1. In₃Al₂Sb₃As₂ (Cm, no. 8), under 1 GPa pressure: TASK calculated bandgap 1.19 eV
2. Rh-Ni-Pt-Al compound RhNiPt₂Al₄ (Imm2, no. 44), uniaxial strain ε = -0.8% along [010]: HSEsol calculated bandgap 0.00 eV
3. Ga3Al3N5P (Pmm2): r2SCAN calculated bandgap 0.00 eV
4. GaB₄As₃PSb (P1, no. 1): r2SCAN0 calculated bandgap 2.28 eV
5. ZrMoSn₂S₈ (zirconium molybdenum tin sulfide) (C2/m, no. 12): PBEsol+DMFT calculated bandgap 0.00 eV
6. inverse perovskite Ti₃InN: HSEsol calculated bandgap 0.00 eV
7. PbNiC2O6 (R-3m), at 5 GPa: PBEsol+U calculated bandgap 2.62 eV
8. Hf-Ru-Al compound Hf₂RuAl₃ (P6₃/mmc, no. 194), uniaxial strain ε = +1.2% along [112̄0]: LDA calculated bandgap 0.00 eV
9. Ti-W compound Ti₈W (I4/mmm, no. 139), constrained to the V₈W lattice: HSEsol calculated bandgap 0.00 eV
10. Ti-Mn-Rh compound Ti₄Mn₃Rh (P4/mmm, no. 123): AM05 calculated bandgap 0.00 eV
11. Sn (Cmcm), +1.5% biaxial strain in the (001) plane: HSE06 (remark: doubtful: the k-points may have missed a band edge, or a crossing of bands) calculated bandgap 0.36 eV [experiment: unstrained Sn (α, Fd-3m): band gap 0.0 eV (0 K)]
12. CuClI (P2₁/m, no. 11): HSE06 calculated bandgap 0.00 eV
13. Ga₃Al₅PAs₇ (Pm, no. 6), under uniaxial strain of +1.6% in the [001] direction, other dimensions fixed: r2SCAN calculated bandgap 1.42 eV
14. Pb₃SnSe₄ (lead tin selenide) (I4/mmm, no. 139): LAK calculated bandgap 0.53 eV
15. HgGaCl4 (P-1), +2.4% uniaxial strain along [100], other dimensions held: LDA calculated bandgap 2.61 eV
16. NaCuIn₂Se₄ (sodium copper indium selenide) (Fmm2, no. 42): HSE06 calculated bandgap 1.09 eV